Simulation summary

r2SCAN gives Zr5CSb3 (space group P6_3/mcm) (remark: metallic, and in good metals electrons carry most of the heat) an electronic contribution to the thermal conductivity at 300 K (Wiedemann–Franz law) of 4.6 W m⁻¹ K⁻¹, a Pugh ratio (K/G) of 1.83, a compressional wave velocity of 5.25 km s⁻¹, a transverse sound velocity of 2.95 km s⁻¹, an average sound velocity of 3.29 km s⁻¹, a θ_Debye of 361 K and a lower limit of lattice thermal conductivity of 0.84 W m⁻¹ K⁻¹.